Calculated properties

Formula & System & Theory & Shortest nonbonded distance from P of the adsorbed species to Ge of the substrate surface [Å] & Maximum adsorption-induced P–H bond length change [Å] \\
\hline
PH3 adsorbed on Ge(100)-(2×1), with one SH and one H on each dimer, and every SH on the same side of the row & coverage 0.78 per nm², intact & r2SCAN+rVV10 & 3.70 & -0.001 \\